DFT results

Ag1 Al1 Te2 (I$\bar{4}$2d, #122), Ir on the Ag site, 1 in 10; MACE-MPA-0 (machine-learned potential); energy of substitution 2.06 eV
Cs2Mn3Se4 (Ibam), Bi substituting for Mn (site 1 of 2), 1 in 12; DFT-PBEsol (remark: not the ground state; doubtful: it relaxed to a cell whose proportions differ from the given one's by over 8%); energy of substitution 0.74 eV
Hg1 S3 Zn2 (R3m, #160), Al on the Zn site (site 1 of 2), 1 in 8; r2SCAN+rVV10; energy of substitution 0.46 eV
As2 Ga3 Sb1 (P31m, #157), Te on the As site (site 2 of 2), 1 in 12; SCAN+rVV10 (remark: doubtful: it includes the strain energy of another functional's geometry); energy of substitution 0.68 eV
MgScSe2 (R3m), Cl substituting for Se (site 1 of 2), 1 in 14; hybrid DFT (HSE06) (remark: doubtful: the cells may differ in a second way, such as a distortion that only some of them made, so their differences needn't come from the stated change); energy of substitution 0.62 eV
As2 Cd1 (I4$_{1}$22, #98), Nb on the Cd site, 1 in 8; DFT (LDA) (remark: doubtful: it includes the strain energy of another functional's geometry); energy of substitution 1.67 eV
ordered Mg$_{0.75}$Cd$_{0.25}$S (P$\bar{4}$3m, #215), Te on the S site, 1 in 16; SOGGA11; energy of substitution 0.78 eV
Pt1 S1 (P4$_{2}$/m, #84), Ge on the S site, 1 in 16; MACE-MPA-0 (machine-learned potential); energy of substitution 0.52 eV